DFT results

ordered CaSe₀.₅S₀.₅ in P4/mmm, No. 123 by PET-MAD-S 1.6+D3(BJ) (machine-learned potential) → volume per atom 24 Å³ per atom
LiAgBi2I8 in C2/m by PBE → volume per atom 42 Å³ per atom
ordered Zn₀.₂₅Cd₀.₇₅S in P-43m, No. 215 by PET-OMat-S+D3(BJ) (machine-learned potential) → volume per atom 24 Å³ per atom
MoSTe in R3m by LDA → volume per atom 20 Å³ per atom